Computed values

| compound | symmetry | case | functional | remark | result |
|---|---|---|---|---|---|
| PdCo8 | I4/mmm | - | HISS | - | volume 13 Å³ per atom |
| Mo3In | P4/mmm | - | DFT-PBEsol | - | computed band gap 0.0 eV |
| YHfZr | P3m1 | - | DFT-HSE06 | - | formation energy 0.2 eV per atom |
| HfAg2 | P4/nmm | - | DFT-r2SCAN | - | bulk modulus 111 GPa |
| TaMnIrAl | F-43m | uniaxial [111] strain of -0.75% | MACE-MPA-0 (machine-learned potential) | - | energy relative to the unstrained cell 0.815 meV/atom; uniaxial stress, positive in tension -2.473 GPa |
| SiSSe | P21/c | - | r²SCAN+D3(BJ) | - | formation energy -0.7 eV per atom |
| KIrS2 | R-3m | - | DFT-r2SCAN | - | hole mass (harmonic mean over directions) 0.897 m_e |
| CaLaZnNbO6 | P1 | - | DFT-r2SCAN | - | shear modulus (Hill average) 57.61 GPa; Young's modulus (Hill average) 153.8 GPa; Poisson's ratio (Hill average) 0.335; longitudinal speed of sound in a polycrystal 6.338 km/s; transverse speed of sound in a polycrystal 3.157 km/s |
| HfNb3N4 | Pmmm | - | PET-OMAD-S (machine-learned potential) | - | bulk modulus 276 GPa |
| IrCo2Si3 | P4/mmm | - | PET-OMAD-S (machine-learned potential) | - | bulk modulus 242 GPa |
| Y2O2Se | P-3m1 | - | DFT-HSE06 | - | computed smallest direct gap 3.432 eV |
| Na2ZnSnCl6 | R3 | - | DFT-PBEsol | - | lowest optical phonon at the zone centre (negative if imaginary) 69.07 cm⁻¹ |
| Zr2Nb2CN3 | Cmmm | - | DFT-HSE06 | - | density of states within about 0.2 eV of the Fermi level 0.267 states/eV per atom |
| AlB2N3 | P3m1 | ε_biax = +1% in the (11-20) plane | DFT-r2SCAN | - | lowest optical phonon at the zone centre (negative if imaginary) 247.7 cm⁻¹; mean lattice thermal conductivity at 300 K 90.28 W/(m K); lattice thermal conductivity across the c axis at 300 K 99.01 W/(m K); lattice thermal conductivity along the c axis at 300 K 72.83 W/(m K); mean lattice thermal conductivity at 300 K with a single isotope of each element 95.67 W/(m K) |
| SrPb3S4 | R-3m | uniaxial [1-100] strain of -0.5% | DFT-PBEsol | doubtful | static dielectric constant 58 |
| CaCu2Se2 | P-3m1 | - | MACE-MPA-0 (machine-learned potential) | without LO-TO splitting | highest zone-center phonon 190 cm⁻¹ |
| omega-phase Nb | - | uniaxially strained by +3% along [1-100], zero transverse strain | EAM (force field) | - | lowest optical phonon at the zone centre (negative if imaginary) -170.1 cm⁻¹ |
| CsRbGeBr4 | I4mm | ε_biax = +1% in the (110) plane | DFT-PBEsol | - | lowest optical phonon at the zone centre (negative if imaginary) 25.23 cm⁻¹ |
| ZrNiSi | I4/mmm | - | TM | doubtful: it includes the strain energy of another functional's geometry | formation energy -0.9 eV per atom |
| BaAl2SiSe6 | P1 | ε_biax = +2.4% in the (010) plane | r²SCANh | - | computed smallest direct gap 3.619 eV |
| Sr3Sn2O7 | Cmmm | in the Ba3Sn2O7 lattice | DFT-HSE06 | - | computed smallest direct gap 3.506 eV |
| NaLi5 | P-62m | - | DFT-PBEsol | - | bulk modulus 12 GPa |
| CaCdGa3 | I-4m2 | - | MS2 | - | formation energy -0.4 eV per atom |
| Cu4Fe2SiGeS8 | Pm | - | DFT-HSE06 | - | computed band gap 2.0 eV |
| Mo3Cu2Al | P4/mmm | - | DFT-PBEsol | - | resistivity times mean free path, ρλ (in the basal plane) 7.670 10⁻¹⁶ Ω m²; resistivity times mean free path, ρλ (along c) 31.01 10⁻¹⁶ Ω m²; Poisson's ratio (Hill average) 0.374; longitudinal speed of sound in a polycrystal 5.728 km/s; transverse speed of sound in a polycrystal 2.573 km/s; elastic Debye temperature 359.7 K |
| LiIn2SbS2 | I-4m2 | in the LiIn2AsS2 lattice | LAK | - | computed band gap 0.6 eV |
| Cd3Hg3S4Te2 | P3m1 | - | Stillinger-Weber (force field) | - | shear modulus (Hill average) 23.79 GPa; Young's modulus (Hill average) 62.20 GPa; elastic constant C11 82.32 GPa; elastic constant C12 36.16 GPa; elastic constant C13 37.72 GPa; elastic constant C33 98.44 GPa |
| Sr2Zn2In2Al3Ga | C2 | - | DFT-r2SCAN | - | volume 23 Å³ per atom |
| NbAu | P21/m | - | PET-OMAD-S (machine-learned potential) | - | shear modulus (Hill average) 22.91 GPa; Young's modulus (Hill average) 65.81 GPa; Poisson's ratio (Hill average) 0.436; longitudinal speed of sound in a polycrystal 3.800 km/s; transverse speed of sound in a polycrystal 1.279 km/s; elastic Debye temperature 167.8 K |
| GaAl2Sb3 | P3m1 | - | DFT (LDA) | - | volume 28 Å³ per atom |
| PtAg3 | Pm-3m | +2% uniaxial strain along [001] | HISS | - | computed band gap 0.0 eV |
| RbCeS2 | R-3m | -1.2% uniaxial strain along [1-100] | MACE-MPA-0 (machine-learned potential) | - | energy relative to the unstrained cell 0.726 meV/atom; uniaxial stress, positive in tension -0.643 GPa |